| Crystal | Space group | Case | Method | Remark | Result |
|---|---|---|---|---|---|
| Mn₆RuPtN₂ | P4/mmm | under biaxial strain of +2% in the (110) plane, other dimensions fixed | PBE | doubtful | N(E) within ~0.2 eV of EF 0.717 states/eV per atom; spin polarization around the Fermi energy 16.54 %; max. atomic spin moment ms 3.331 Bohr magnetons; energy relative to the unstrained structure 11.09 meV atom⁻¹; direction-averaged in-plane stress σip (positive for tension) 7.630 GPa |
| TiSnTe₄ | P3m1 | under an applied pressure of 1.5 GPa | r²SCAN | - | N(E) within ~0.2 eV of EF 0.473 states/eV per atom |
| Zr₂CN | P4/mmm | - | PBEsol | - | N(E) within ~0.2 eV of EF 0.251 states/eV per atom; mean Fermi speed 8.016 10⁵ m/s |
| ordered Hf₀.₅Ti₀.₅N | P4/mmm | - | RPBE | - | N(E) within ~0.2 eV of EF 0.439 states/eV per atom; mean Fermi speed 6.953 10⁵ m/s |